Calculated properties

Crystal & System & Theory & Remark & Result \\
\hline
transfer of CH$_{2}$CHCH$_{2}$ from adsorbed Ir(CH$_{2}$CHCH$_{2}$) to the Ir(100) surface, leaving an Ir adatom & - & harmonic transition-state theory on optB88-vdW//rev-vdW-DF2 & the same calculation in rev-vdW-DF2 missed its lab check on barriers; an earlier saddle may be higher & log10 of the forward rate constant in s⁻¹ (200 °C) 7.7; log10 of the forward rate constant in s⁻¹ (300 °C) 8.6; log10 of the forward rate constant in s⁻¹ (400 °C) 9.2; log10 of the backward rate constant in s⁻¹ (300 °C, per site at unit coverages) 8.4 \\
surface reaction Ru(OH)(ads) + H(ads) → Ru(ads) + H$_{2}$O(ads) on RuAl(110), Al/Ru-terminated & - & harmonic transition-state theory on RPBE//rev-vdW-DF2 & the saddle is only one stage's, and another may be higher; DFT didn't follow the whole path & log10 of the forward rate constant in s⁻¹ (200 °C, per site at unit coverages) -3.4; log10 of the forward rate constant in s⁻¹ (300 °C, per site at unit coverages) -0.7; log10 of the forward rate constant in s⁻¹ (400 °C, per site at unit coverages) 1.2; log10 of the backward rate constant in s⁻¹ (300 °C, per site at unit coverages) 8.9 \\
the reaction CH3CH2I* → C2H5* + I* on Ru(0001) precovered with 1.9 (EtCp) per nm² & 1.59 nm² cell & harmonic transition-state theory on rev-vdW-DF2 & this method missed its lab check on clean surfaces' barriers; further bonds break past the saddle & log10 of the forward rate constant in s⁻¹ (200 °C) 11.8; log10 of the forward rate constant in s⁻¹ (300 °C) 12.0; log10 of the forward rate constant in s⁻¹ (400 °C) 12.2; log10 of the backward rate constant in s⁻¹ (300 °C, per site at unit coverages) 0.7 \\
the reaction Rh(C2H4)2(Cp)* → Rh(C2H4)2* + (Cp)* on Rh(111) precovered with 3.8 NH per nm² & 1.57 nm² cell & harmonic transition-state theory on optB88-vdW//rev-vdW-DF2 & the same calculation in rev-vdW-DF2 missed its lab check on clean surfaces' barriers; only an estimate, as no saddle converged; may be too fast, as any rise to the separated fragments isn't counted & log10 of the forward rate constant in s⁻¹ (200 °C) 3.3; log10 of the forward rate constant in s⁻¹ (300 °C) 4.9; log10 of the forward rate constant in s⁻¹ (400 °C) 6.0 \\
reaction Hf(CH3O)(MeCp)2(CH3)(NH3)* → Hf(CH3O)(MeCp)2(NH3)* + CH3* on Hf/N-terminated HfN(100) & - & harmonic transition-state theory on rev-vdW-DF2 & this method missed its lab check on barriers & log10 of the forward rate constant in s⁻¹ (200 °C) -0.7; log10 of the forward rate constant in s⁻¹ (300 °C) 1.7; log10 of the forward rate constant in s⁻¹ (400 °C) 3.3; log10 of the backward rate constant in s⁻¹ (300 °C, per site at unit coverages) 4.1 \\
reaction Mo(C6H6)2* + O* → Mo(C6H6)* + cyclo[CH(O)CHCHCHCHCH]* on Mo(321) & - & harmonic transition-state theory on rev-vdW-DF2 & this method missed its lab check on barriers; an adsorbate's ring lies on the surface, and has nearly left its metal; the barrier may be far too high, as the path may not begin at the reactant's lowest pose; only an estimate, as no saddle converged & log10 of the forward rate constant in s⁻¹ (200 °C, per site at unit coverages) -13.1; log10 of the forward rate constant in s⁻¹ (300 °C, per site at unit coverages) -8.5; log10 of the forward rate constant in s⁻¹ (400 °C, per site at unit coverages) -5.2 \\
the reaction CO* → C* + O* on Al/Co-terminated CoAl(110) precovered with 6.6 CO per nm² & 0.91 nm² cell & harmonic transition-state theory on optB88-vdW//rev-vdW-DF2 & the same calculation in rev-vdW-DF2 missed its lab check on clean surfaces' barriers; the layer rearranges into a higher form than its reference, and a lower one may exist & log10 of the forward rate constant in s⁻¹ (200 °C) -6.3; log10 of the forward rate constant in s⁻¹ (300 °C) -3.1; log10 of the forward rate constant in s⁻¹ (400 °C) -0.9; log10 of the backward rate constant in s⁻¹ (300 °C, per site at unit coverages) -3.5 \\
NH$_{2}$NH* dissociation to NHNH* + H* at the (111) surface of platinum & - & harmonic transition-state theory on r2SCAN+rVV10//rev-vdW-DF2 & the same calculation in rev-vdW-DF2 missed its lab check on barriers & log10 of the forward rate constant in s⁻¹ (200 °C) 4.5; log10 of the forward rate constant in s⁻¹ (300 °C) 6.1; log10 of the forward rate constant in s⁻¹ (400 °C) 7.2; log10 of the backward rate constant in s⁻¹ (300 °C, per site at unit coverages) 6.9 \\